r2SCAN meta-GGA run on Hf2Sn (I4/mmm), (001) surface, 19.2 Å film finished: density of electronic states g(E) within roughly 0.2 eV on either side of the Fermi level = 0.978 states/eV per atom
DFT (PBEsol) run on Ir₂NiGe₄, thin film exposing the (001) face, ~11 Å thick, indexed on the ordered crystal's axes finished: density of electronic states g(E) within roughly 0.2 eV on either side of the Fermi level = 0.514 states/eV per atom
DFT (PBEsol) run on BaPdAlSi₂(100) surface (I4̄m2, No. 119), 6.4 Å thin film finished: density of electronic states g(E) within roughly 0.2 eV on either side of the Fermi level = 0.563 states/eV per atom
PBEsol+SOC run on U₂SbN₂(101) surface (I4/mmm, No. 139), 10.9 Å thin film finished: density of electronic states g(E) within roughly 0.2 eV on either side of the Fermi level = 1.761 states/eV per atom, max. atomic spin moment ms = 1.265 Bohr magnetons, largest orbital moment magnitude on any atom = 2.179 Bohr magnetons
r2SCAN+D3(BJ) run on BaSrMgIn (F4̄3m, No. 216) finished: density of electronic states g(E) within roughly 0.2 eV on either side of the Fermi level = 0.773 states/eV per atom, mean Fermi velocity ⟨vF⟩ = 4.046 10⁵ m/s
DFT (PBEsol) run on Co₄Pd₃(010) surface (Immm, No. 71), 8.8 Å thin film finished: density of electronic states g(E) within roughly 0.2 eV on either side of the Fermi level = 1.121 states/eV per atom, spin polarisation of the electronic states near the Fermi level = -61.94 %, max. atomic spin moment ms = 1.988 Bohr magnetons
DFT (PBEsol) run on Hf₅Ru₄Ni (P4/mmm, No. 123) finished: density of electronic states g(E) within roughly 0.2 eV on either side of the Fermi level = 0.604 states/eV per atom, Hill shear modulus = 84.40 GPa, isotropic Young's modulus in the Voigt–Reuss–Hill (VRH) scheme = 221.9 GPa, stiffness matrix element C11 = 351.9 GPa, stiffness matrix element C12 = 119.4 GPa, stiffness matrix element C13 = 144.2 GPa
r2SCAN meta-GGA run on Y₃AuZn₂(110) surface (P4/mmm, No. 123), 5.0 Å thin film finished: density of electronic states g(E) within roughly 0.2 eV on either side of the Fermi level = 1.259 states/eV per atom
SG4 run on Pt₃SeTe₅(101̄0) surface (P31m, No. 157), 12.1 Å thin film finished: density of electronic states g(E) within roughly 0.2 eV on either side of the Fermi level = 0.405 states/eV per atom
r2SCAN meta-GGA run on Ir2O2F3 (C2/c), (110) surface, 8.7 Å film finished: density of electronic states g(E) within roughly 0.2 eV on either side of the Fermi level = 0.575 states/eV per atom
r2SCAN meta-GGA run on BaCo₂Ge₂(100) surface (I4/mmm, No. 139), 7.9 Å thin film finished: density of electronic states g(E) within roughly 0.2 eV on either side of the Fermi level = 0.706 states/eV per atom
DFT (PBEsol) run on Ba₈AuIn₂(110) surface (C2/m, No. 12), 11.2 Å thin film finished: density of electronic states g(E) within roughly 0.2 eV on either side of the Fermi level = 1.197 states/eV per atom